Computed values

Q: What does PBE0 give for Ra6TmAc(BO3)6 [R-3] (remark: 4f levels left out)?
A: The calculated direct gap E_g^dir is 6.35 eV and the calculated energy gap including spin-orbit interaction is 6.25 eV.

Task: estimate the r2SCAN+U result for MgNiMnF₆ (magnesium nickel manganese fluoride) [#33].
Answer: enthalpy of formation -3.0 eV per atom

Q: What does r2SCAN+rVV10 give for InGeS₃ [#162]?
A: The enthalpy of formation is -0.6 eV per atom.

Q: What does Boltzmann equation in the hybrid HSE06 give for MgSi2C2 [R-3m] (temperature: 300)?
A: The average lattice thermal conductivity at 300 K from the Boltzmann transport equation (HSE06) is 54.83 W/(m K), the smallest principal value of the HSE06 BTE lattice thermal conductivity tensor at 300 K is 35.93 W/(m K), the ratio of maximum to minimum directional lattice thermal conductivity at 300 K from the Boltzmann transport equation with HSE06 is 1.79, the mean relative phonon linewidth at 300 K (BTE, HSE06) is 0.40 % and the κ_C/(κ_P + κ_C) at 300 K (phonon BTE, HSE06) is 0.00 %.